First-principles data

Q: What does r2SCAN ΔSCF on r2SCAN+rVV10 geometries give for a surface Zr atom (bonded to 6 O, and to O of the adsorbate; 1.4 Å below the adsorbate-free surface's top heavy atom; one of 2 alike) beside reacted hexafluoroacetylacetone (enol) (split into C5HF6O2 (on Zr) and H (on O)) on clean monoclinic ZrO2(-111) slab (0.75 nm⁻² coverage) (remark: its lab check passed, but had no case like this; other products may be lower; less sure for a transition metal in a compound)?
A: The Zr 3d5/2 binding energy shift relative to the substrate peak is 0.11 eV, the initial-state part of BE(Zr 3d5/2) − BE(substrate Zr 3d5/2) is 0.06 eV and the Zr 3d5/2 final-state shift vs. the substrate line is 0.05 eV.